| Crystal | Symmetry | Theory | Remark | Result |
|---|---|---|---|---|
| trigonal InBPSb | P3m1 | LDA+SOC | doubtful: the gap is so narrow that the bands may be crossed or inverted | computed electronic band gap 0.05 eV |
| monoclinic C13H10N4O5 | C2 | r²SCAN+D3(BJ)-ATM | doubtful | orientationally averaged effective hole mass (harmonic average) 3.853 m₀ |